Calculated properties

| Compound | Symmetry | Theory | Alloy formation enthalpy from the Fm-3m parent compounds SrS and SrSe [meV per atom] |
|---|---|---|---|
| tetragonal ordered SrSe0.5S0.5 | P4/mmm, #123 | AM05 | 13.98 |